compound; case; functional; remark; result
surface reaction Al(C2H5)2* + IrF6* ⟶ Al(C2H5)2F* + IrF5* on the Al/Ir-terminated IrAl(110) slab; -; optB88-vdW//rev-vdW-DF2; "the same calculation in rev-vdW-DF2 missed its lab check; the surface itself rearranges"; activation barrier from the separately adsorbed reactants 0.26 eV
interfacial Si in the Mo(110)/N-TiN(111) coincidence interface (N-terminated TiN); area per solute 0.98 nm², supercell with 14:13 surface cells, rotation angle 0.8°, in-plane strains in TiN of 0.2% and -2.7%; DFT-r2SCAN; "this method missed its lab check; an idealized interface, with no sites tried inside the TiN; the fracture surfaces are metastable"; "Rice-Wang change in the work of separation per solute atom (negative if embrittling) (solute on the Mo fracture surface) -1.35 eV; change in the work of separation per area (solute on the Mo fracture surface) -0.22 J/m²"
single I-for-Al substitution in the terminating Al plane of Al3Ti(110); I displaced from the lattice site after relaxation; RPBE on rescaled rev-vdW-DF2 geometries; the same calculation in rev-vdW-DF2 missed its lab check on pure metals; "substitution energy (I taken from gaseous HI minus ½ H2, Al returned to solid Al) -0.22 eV; segregation energy (from the like site 5.4 Å deep, negative if this site is favored) -2.71 eV"
amorphous In-Zn oxide (In:Zn = 1:3); "O atom (neighbours Zn at 1.96 Å (which has 3 O), Zn at 1.98 Å (4 O), Zn at 2.05 Å (4 O), Zn at 2.18 Å (4 O); 2.46 Å from the defect) at an O vacancy (charge +1; the missing O was bonded to 4 Zn; nearest metals Zn at 1.9 Å, Zn at 2.1 Å, Zn at 2.3 Å, Zn at 2.4 Å and Zn at 3.4 Å)"; HSE06 on r2SCAN geometries; "not checked against measurements; a learned potential made the glass; the structure isn't a minimum in HSE06; it may ionize in a larger cell; this form is never the stable one in HSE06"; "isotropic ¹⁷O hyperfine coupling -75.0 MHz; principal ¹⁷O hyperfine value (smallest in size) -67.0 MHz; principal ¹⁷O hyperfine value (middle in size) -67.7 MHz; principal ¹⁷O hyperfine value (largest in size) -90.2 MHz"
the aqueous cleavage of the Y-O bond of Y(OH)2(H2O)-OY(OH)2(H2O) (a cluster model of Y2O3) by H2O2 (keeping its O-O bond); 3 further explicit waters, etchant at 1 mol/L, an alternative to the lowest path found, a path on which the metal first binds the new group; r2SCAN-D4/SMD//B3LYP-D4; "this method missed its lab check; the metal has fewer neighbors than in many solids, so may react far more easily than its film; the metal may hold too few waters; ωB97M-V's barriers on metals are below measured ones; forms with a further bridge, which can be much lower, were left out"; Gibbs energy barrier at 25 °C (largest rise from the reactants or any minimum reached first) 47.0 kJ/mol
surface reaction SiBrN(CH3)2_ads → N(CH3)2_ads + SiBr_ads on NbSi2(10-12), Si termination; -; rev-vdW-DF2; not checked against measurements; reaction energy (each species adsorbed separately) -0.36 eV
CO adsorbed on Si-terminated TaSi2(10-12); -; r2SCAN+rVV10//rev-vdW-DF2; the same calculation in rev-vdW-DF2 missed its lab check; "adsorption energy (negative if bound) -1.49 eV; formation energy (against CH4(g), H2O(g) and H2(g)) 1.58 eV"
aqueous-phase H3PO4 attack that cleaves the Hf–O bond of the Hf-silicate model cluster HfF3-OSi(OH)3; 1 M etchant, 3 more waters treated explicitly, bond from the metal to the incoming group forms first; ωB97M-V/SMD//B3LYP-D4; "this method missed its lab check; the change with temperature is unreliable; rough, as its top isn't a saddle; the metal has fewer neighbors than in many solids, so may react far more easily than its film; the metal may hold too few waters; ωB97M-V's barriers on metals are below measured ones; forms with a further bridge, which can be much lower, were left out"; "Gibbs energy barrier at 80 °C (largest rise from the reactants or any minimum reached first) 65.3 kJ/mol; log10 of the Eyring rate per bond in s⁻¹ (80 °C, 1 mol/L of etchant) 3.2; Gibbs energy barrier at 160 °C (largest rise from the reactants or any minimum reached first) 66.4 kJ/mol; log10 of the Eyring rate per bond in s⁻¹ (160 °C, 1 mol/L of etchant) 5.0"